## monoclinic SrNiP₂O₇ (space group #14)
r2SCAN+U shifted to the HSE06 gap results
onset of direct absorption at 1 per μm: 5.47 eV
computed onset above band gap: 0.38 eV
onset of direct absorption at 10 per μm: 5.92 eV
direct absorption at 589 nm: 0.00 per μm
efficiency of an ideal solar cell 0.5 μm thick by direct absorption: 0.0 %